DFT results

Crystal & Space group & System & Method & Remark & Result \\
\hline
ordered H2Mg0.5Cd0.5O2 & - & 2D sheet, +2% biaxial strain in its plane & r2SCAN & - & electron affinity 1.3 eV \\
monoclinic ordered Mg0.875Zn0.125O & #10 & +3.6% shear strain between [100] and [010] & r2SCAN & - & mean distance to the nearest neighbour 2.078 Å; shortest distance from Zn to its first shell of neighbours 2.104 Å; longest distance from Zn to its first shell of neighbours 2.160 Å \\
tetragonal ordered HfSn0.5Si0.5O4 & #119 & - & PBE & without LO-TO splitting & highest zone-center phonon 913 cm⁻¹ \\
rhombohedral Hf5AlSiC3 & #160 & - & PBEsol & - & density of states within about 0.2 eV of the Fermi level 0.310 states/eV per atom \\
tetragonal ordered In0.5Al0.5P & #115 & +1% uniaxial strain along [110] & GFN1-xTB (tight binding) & - & energy relative to the unstrained cell 0.414 meV/atom; uniaxial stress, positive in tension 0.572 GPa \\
ordered Al0.5In0.25Ga0.25Te0.25Se0.75 & - & 2D sheet & PBE & doubtful & ionization energy 5.8 eV \\
tetragonal PbAl2ZrO6 & #123 & - & HSE06 & - & calculated smallest direct gap 3.973 eV \\
rhombohedral ordered CdAl0.5In1.5O4 & #166 & +1.2% biaxial strain in the (0001) plane & PBE & - & calculated band gap 1.0 eV \\